formula & symmetry & case & theory & result \\
\hline
potassium aurate (KAuO$_2$) & Cmce & (010) facet & DFT-r2SCAN & surface energy 0.45 J/m² \\
Pb$_2$Nb$_2$Te & P4/nmm & - & r²SCAN+rVV10 & formation energy -0.19 eV per atom \\
Hf$_4$Rb$_4$Ge$_3$O$_{16}$ & R3m & (11$\bar{2}$0) facet & DFT-r2SCAN & surface energy 0.97 J/m² \\
W$_4$YLa$_3$B$_{16}$ & Pm & - & DFT-r2SCAN & bulk modulus 209 GPa \\
AlNiSi & Cmce & (311) facet, non-spin-polarized & DFT-r2SCAN & surface energy 1.57 J/m² \\
NdSr$_3$O$_4$ & Pm$\bar{3}$m & (110) facet & DFT-r2SCAN & work function 2.30 eV \\
bismuth iodate sulfate (Bi(IO$_3$)(SO$_4$)) & P2$_1$/c & - & r²SCAN+rVV10 & shear modulus 28 GPa; Young's modulus 73 GPa \\
WNb$_2$ZrO$_{10}$ & P1 & - & DFT-r2SCAN & density 5.54 g/cm³; energy above competing phases 77 meV/atom; cohesive energy 6.76 eV/atom \\